* AbbA BcA-stacked ZrSSe/GaSe heterobilayer with ZrSSe on top (Se-Zr-S from the bottom), site order bottom to top, uppercase = anion, coherently strained layers: DFT (LDA) (remark: not checked against measurements) E_VBM − E_vac (top side) -5.875 eV, CB edge position vs. top vacuum level -5.391 eV
* antiparallel two-layer stack with SnSe2 below, CdCl2 above and atomic planes ordered AbC BaC from the bottom up, site order bottom to top, uppercase = anion, coherently strained layers: rev-vdW-DF2 (remark: not checked against measurements) E_VBM − E_vac (top side) -6.090 eV, CB edge position vs. top vacuum level -5.408 eV
* bilayer ZnBr2 on ZrS2 (CdI2-type, parallel, AbC BcA), site order bottom to top, uppercase = anion, coherently strained layers: r²SCAN+rVV10 (remark: not checked against measurements) Ev(Γ) vs. top-surface vacuum level -6.785 eV, layer 1 character of the valence-band maximum (bottom layer = 1) 100 %, layer 2 character of the valence-band maximum (bottom layer = 1) 0.00 %, E_CBM at M w.r.t. the vacuum above the top surface -5.208 eV, layer-resolved CBM weight (layer 1, numbered bottom to top) 100 %, layer-resolved CBM weight (layer 2, numbered bottom to top) 0.00 %
* a bilayer of HfSSe (Se-Hf-S from the bottom) on ZrS2 in AbC BcA stacking, sites lettered from the bottom, anions in capitals, strained to a common lattice: DFT (LDA) (remark: not checked against measurements) E_VBM − E_vac (top side) -5.763 eV, CB edge position vs. top vacuum level -5.502 eV
* antiparallel bilayer of GaSe-type AlS on GaS in AbbA BaaB stacking, site order bottom to top, uppercase = anion, coherently strained layers: optB86b-vdW (remark: not checked against measurements) E_VBM − E_vac (top side) -6.156 eV, CB edge position vs. top vacuum level -4.292 eV
* a bilayer of ZrSSe (Se-Zr-S from the bottom) on ZrSe2 in AbC BcA stacking, sites lettered from the bottom, anions in capitals, strained to a common lattice: rev-vdW-DF2 (remark: not checked against measurements) E_VBM − E_vac (top side) -5.624 eV, CB edge position vs. top vacuum level -5.391 eV
* a 6-layer stack of MoS2 in AbA CaC AbA CaC AbA BcB stacking, sites lettered from the bottom, anions in capitals: optB86b-vdW (remark: not checked against measurements) E_VBM − E_vac (top side) -5.567 eV, CB edge position vs. top vacuum level -4.612 eV
* bilayer of H-MoSeTe (Se-Mo-Te from the bottom) in AbA CbC stacking, site order: bottom to top, uppercase = anion: HSE06 on r²SCAN+rVV10 geometries (remark: not checked against measurements) VBM energy at K with the top-side vacuum level set to zero -4.424 eV, layer 1 character of the valence-band maximum (bottom layer = 1) 99 %, layer 2 character of the valence-band maximum (bottom layer = 1) 1 %, CBM energy at the K point referenced to the top-surface vacuum level -3.372 eV, layer-resolved CBM weight (layer 1, numbered bottom to top) 0.00 %, layer-resolved CBM weight (layer 2, numbered bottom to top) 100 %